LaScO3 (space group No. 187), neutral Vac_O, 45-atom supercell, referenced to the pure elements by r2SCAN meta-GGA -> defect formation energy 5.86 eV
Pt3Cu4 (space group No. 146), neutral B_i, in the platinum-rich limit, using a cell of 28 atoms by DFT-LDA (remark: doubtful: it includes the strain energy of another functional's geometry) -> defect formation energy -0.20 eV
Ru (space group R-3m), neutral H interstitial, 36-atom cell, from the pure elements by r2SCAN meta-GGA -> defect formation energy 0.30 eV
Ga6P4AsSb (space group No. 6), neutral Vac_P (site 2 of 4), 24-atom supercell, referenced to the pure elements by PET-MAD-S 1.6+D3(BJ) (machine-learned potential) -> defect formation energy 3.49 eV
ordered In0.875Ga0.125P0.75As0.25 (space group No. 6), neutral In_As (next to 4 In), 32-atom supercell, referenced to the pure elements by optB86b-vdW (remark: doubtful: it includes the strain energy of another functional's geometry) -> defect formation energy 2.02 eV
LaAu4ZnAl2 (space group R-3m), neutral Al vacancy, 32-atom cell, from the pure elements by r2SCAN+SOC (remark: doubtful) -> defect formation energy 1.22 eV
Sr2CaAl9 (space group No. 166), neutral Vac_Al (site 3 of 3), 48-atom supercell, referenced to the pure elements by MS-B86bl (remark: doubtful: it includes the strain energy of another functional's geometry) -> defect formation energy 0.88 eV
MoRh2Al (space group No. 123), neutral Vac_Mo, 32-atom supercell, referenced to the pure elements by TM (remark: doubtful: it includes the strain energy of another functional's geometry) -> defect formation energy 3.53 eV
Ba7Bi3O2 (space group No. 139), neutral N_i, 24-atom supercell, referenced to the pure elements by DFT-LDA (remark: doubtful: it includes the strain energy of another functional's geometry) -> defect formation energy -0.47 eV
In4GaAs5 (space group Cm), neutral As vacancy (site 5 of 5), 30-atom cell, from the pure elements by DFT (PBEsol) -> defect formation energy 2.18 eV
KMgCuS2 (space group No. 13), neutral Vac_Cu, 40-atom supercell, referenced to the pure elements by r2SCAN meta-GGA -> defect formation energy 1.47 eV
ordered Cs1.5K0.5AuP (space group No. 6), neutral Au_K, 32-atom supercell, referenced to the pure elements by r2SCAN meta-GGA -> defect formation energy 1.09 eV